Simulation summary

DFT (r2SCAN) run on SiSn2Ta5 (space group No. 140) finished: real relative permittivity (n² − k²) at 633 nm = 3.6, imaginary dielectric function ε_2(633 nm) = 23
DFT (r2SCAN) run on LaPd4Au (space group F-43m) finished: Au 5d electron count per atom (filled states) = 9.7, occupied Au 5d band centre relative to E_F = -3.58 eV
DFT (r2SCAN) run on γ-H2Mg finished: single-crystal elastic constant C11 = 85.8 GPa, single-crystal elastic constant C12 = 33.7 GPa, single-crystal elastic constant C13 = 34.5 GPa, single-crystal elastic constant C22 = 92.4 GPa, single-crystal elastic constant C23 = 18.6 GPa, single-crystal elastic constant C33 = 107 GPa
DFT (r2SCAN) run on Pd3InSn2 (space group P21/m) finished: DOS(E_F) = 0.28 per eV per atom